First-principles data

At the harmonic transition-state theory on RPBE//rev-vdW-DF2 level, the reaction HCHO* → HCO* + H* on Ru(0001) precovered with 1.3 hfac per nm² (1.59 nm² cell, hfac: hexafluoroacetylacetonate) shows a log10 k_fwd (s⁻¹) at 200 °C of 13.0, a log10 k_fwd (s⁻¹) at 300 °C of 13.1, a log10 k_fwd (s⁻¹) at 400 °C of 13.1 and a log10 of the reverse rate coefficient in s⁻¹ per surface site at 300 °C, for unit coverages of the reacting species of 8.4.